{"compound": "Ba-Pd-Bi compound BaPd4Bi2", "space_group": "P42/mnm, No. 136", "system": "point defect Pb_Bi, 1 out of 8", "method": "hybrid DFT (HSE06)", "substitution energy [eV]": 0.3}
{"compound": "tantalum niobium carbide TaNb2C3", "space_group": "P4/nmm, No. 129", "system": "(100) face, 7.9-Å-thick slab", "method": "optB88-vdW", "remark": "doubtful: it includes the strain energy of another functional's geometry", "surface energy [J/m2]": 3.5}
{"compound": "titanium arsenide Ti2As", "space_group": "P31m, No. 157", "system": "point defect Sc_Ti (12-fold site), 1 out of 18", "method": "DFT (r2SCAN)", "lattice constant a [Å]": 6.827, "lattice constant c [Å]": 3.604, "mean distance from the doped site to its 12 nearest neighbours [Å]": 2.887, "change in volume per atom [%]": 1.191}
{"compound": "Sn4S3SeTe4", "space_group": "Cm", "system": "neutral Se vacancy, 48-atom cell, from the pure elements", "method": "DFT (PBEsol)", "remark": "doubtful", "formation energy [eV]": 1.0}
{"compound": "Co-Sn compound CoSn8", "space_group": "P31m, No. 157", "method": "vdW-DF", "density of states within about 0.4 eV of the Fermi level [states/eV per atom]": 0.578}
{"compound": "cobalt indium selenide Co4InSe8", "space_group": "F-43m, No. 216", "system": "point defect Bi_In, 1 out of 4", "method": "DFT (r2SCAN)", "lattice constant a [Å]": 10.28, "mean distance from the doped site to its 4 nearest neighbours [Å]": 2.655, "change in volume per atom [%]": 1.440}
{"compound": "cesium gold copper selenide Cs2AuCuSe2", "space_group": "C2/m, No. 12", "method": "hybrid DFT (HSE06)", "volume [Å³/atom]": 39}
{"compound": "Cs2AsBr5", "space_group": "I4mm, No. 107", "method": "DD-r2SCANH", "calculated widest gap near the Fermi level [eV]": 4.710, "calculated gap between filled and empty levels [eV]": 4.710}
{"compound": "strontium oxide SrO2", "space_group": "Immm, No. 71", "system": "(001) face, 9.7-Å-thick slab", "method": "HISS", "calculated smallest direct gap [eV]": 4.416}
{"compound": "HRhS2", "space_group": "Pmn21, No. 31", "system": "nanosheet, 3-layer-thick film", "method": "r2SCAN+D3(BJ)", "electron affinity [eV]": 4.9}
{"compound": "NiZn6", "space_group": "Cmcm", "method": "rVV10", "density of states within about 0.4 eV of the Fermi level [states/eV per atom]": 0.275}
{"compound": "Zn3SSeTe", "space_group": "Imm2, No. 44", "system": "(100) face, 10.1-Å-thick slab", "method": "OFR2", "calculated band gap [eV]": 1.6}
{"compound": "ordered ZrS0.5Se1.5", "space_group": "Pmn21, No. 31", "system": "nanosheet, 1-layer", "method": "HSEsol", "calculated smallest direct gap [eV]": 1.266}
{"compound": "BeZn2SeTe2", "space_group": "P3m1, No. 156", "system": "(11-20) face, 4.1-Å-thick slab", "method": "HISS", "ionization potential [eV]": 6.5}
{"compound": "tetragonal BaMoO4", "system": "point defect W_Mo, 1 out of 4", "method": "hybrid DFT (HSE06)", "calculated widest gap near the Fermi level [eV]": 5.787, "calculated gap between filled and empty levels [eV]": 5.787, "measured": "undoped BaMoO4 (scheelite, I41/a): optical gap = 4.3 eV (powder, solid-state synthesis at 900 C, crystallite size 154 nm, UV-Vis absorption)"}
{"compound": "Zr-Au-Cu compound ZrAuCu", "space_group": "P-6m2, No. 187", "system": "(11-20) face, 11.2-Å-thick slab", "method": "HISS", "work function [eV]": 4.3}
{"compound": "Ba3In2O5Se", "space_group": "P4/mmm, No. 123", "system": "point defect Bi_Se, 1 out of 4", "method": "B3PW91", "remark": "doubtful: differences from other cells or methods may come from unequal k-meshes, smearings or other settings", "largest spin moment on one atom [μB]": 0.356}
{"compound": "Hf-Pd-Ag-Al compound HfPdAgAl", "space_group": "F-43m, No. 216", "system": "(110) face, 13.6-Å-thick slab", "method": "rev-vdW-DF2", "work function [eV]": 4.4}
{"compound": "cobalt palladium antimonide CoPdSb2", "space_group": "P-3m1, No. 164", "system": "neutral point defect Co_Sb, 36-site supercell", "method": "DFT (PBEsol)", "density of states within about 0.4 eV of the Fermi level [states/eV per atom]": 0.659, "spin polarisation near the Fermi level [%]": -10.04, "net spin moment of the cell [μB]": 2.8, "largest spin moment on one atom [μB]": 1.901}
{"compound": "Cs2Li2TiO4", "space_group": "P-1", "system": "N substituting for O (site 2 of 4), 1 in 16", "method": "CAM-B3LYP", "remark": "doubtful", "calculated widest gap near the Fermi level [eV]": 5.546}
{"compound": "barium strontium gold oxide Ba2Sr3Au2O8", "space_group": "Fmm2, No. 42", "method": "SevenNet-l3i5+D3(BJ) (machine-learned potential)", "bulk modulus [GPa]": 85}
{"compound": "Sc2InGa4AlAs8", "space_group": "Pm", "method": "DFT (PBEsol)", "hole mass (harmonic mean over directions) [m_e]": 0.205, "energy of mixing from In3Ga4AlAs8 and Sc3Ga4AlAs8 in the Pm structure [meV/atom]": 6.951}
{"compound": "Sc4PdZnAl2", "space_group": "R-3m", "system": "neutral Sc-on-Zn antisite, 32-atom cell, from the pure elements", "method": "r2SCAN-L", "remark": "doubtful: it includes the strain energy of another functional's geometry", "formation energy [eV]": 1.1}
{"compound": "magnesium nickel arsenide Mg2Ni3As", "space_group": "P63/mmc, No. 194", "system": "point defect In_Mg, 1 out of 12", "method": "DFT (r2SCAN)", "density of states within about 0.4 eV of the Fermi level [states/eV per atom]": 0.490}
{"compound": "tantalum niobium germanide TaNb4Ge3", "space_group": "I4/mcm, No. 140", "system": "(101) face, 9.1-Å-thick slab", "method": "hybrid DFT (HSE06)", "density of states within about 0.2 eV of the Fermi level [states/eV per atom]": 0.411}
{"compound": "Ta2CrS5Se", "space_group": "Cm, No. 8", "system": "point defect P_Se, 1 out of 4", "method": "r2SCAN+D3(BJ)", "density of states within about 0.4 eV of the Fermi level [states/eV per atom]": 0.272, "spin polarisation near the Fermi level [%]": -89.72, "net spin moment of the cell [μB]": 9, "largest spin moment on one atom [μB]": 2.452}
{"compound": "Ti-Nb compound Ti4Nb3", "space_group": "I4/mmm, No. 139", "system": "(101) face, 9.7-Å-thick slab", "method": "OFR2", "remark": "doubtful: it includes the strain energy of another functional's geometry", "surface energy [J/m2]": 2.1}
{"compound": "chromium silicide Cr3Si4", "space_group": "I4/mmm, No. 139", "system": "(110) face, 10.7-Å-thick slab", "method": "hybrid DFT (HSE06)", "density of states within about 0.2 eV of the Fermi level [states/eV per atom]": 0.256}
{"compound": "LaIr2Al2", "space_group": "P4/nmm", "system": "(100) surface, 12.8 Å film", "method": "MS-B86bl", "density of states within about 0.2 eV of the Fermi level [states/eV per atom]": 0.567}
{"compound": "ordered Cs0.5Rb1.5NiBi2", "space_group": "Amm2, No. 38", "method": "PET-OMat-S+D3(BJ) (machine-learned potential)", "shear modulus (Hill average) [GPa]": 10.53, "Young's modulus (Hill average) [GPa]": 26.16, "highest zone-centre vibration of the computed cell [cm⁻¹]": 238.0, "energy of mixing from Cs2NiBi2 and Rb2NiBi2 in the Cmcm structure [meV/atom]": -3.220, "Poisson's ratio (Hill average)": 0.242, "longitudinal speed of sound in a polycrystal [km/s]": 2.194}
{"compound": "ordered Mg0.2Zn0.8S0.6Te0.4", "space_group": "R3m, No. 160", "method": "DFT-LDA", "remark": "doubtful: it includes the strain energy of another functional's geometry", "formation energy [eV/atom]": -0.6}
{"compound": "delta-Sb2Te", "system": "point defect S_Te (3-fold site), 1 out of 12", "method": "HSE06+D3(BJ)", "remark": "doubtful", "density of states within about 0.4 eV of the Fermi level [states/eV per atom]": 0.136}